Simulation summary

[DFT (r2SCAN)] B1 AlN: mass per unit volume = 4.14 g/cm^3, cohesive energy = 5.65 eV atom⁻¹; vs experiment: AlN (wurtzite, P63mc): density = 3.26 g/cm³ (300 K), cohesive energy = 5.83 eV per atom